Simulation summary

pristine Ru(0001) compared to a-SiO2 with a surface OH density of 4.1 per nm², initial uptake of dicarbonyl(cyclopentadienyl)(ethyl)ruthenium after the inhibitor (dimethylamino)trimethylsilane (100 Pa; a full layer wherever it stays), precursor pressure of 10 Pa by transition-state theory on optB88-vdW//r²SCAN+rVV10 (no better than guessing on published processes) (remark: r2SCAN+rVV10 missed its lab check on sticking probabilities; first steps on ideal surfaces, not a film's selectivity; one patch of a glass that a learned potential made; the slab has a lower form; this approach missed its lab check on selectivity; uptake on Ru(0001) is rough; uptake on SiO2 may be too high) → base-10 logarithm of the uptake rate on Ru(0001) relative to SiO2 at 150 °C 30.2, base-10 logarithm of the uptake rate on Ru(0001) relative to SiO2 at 250 °C 24.4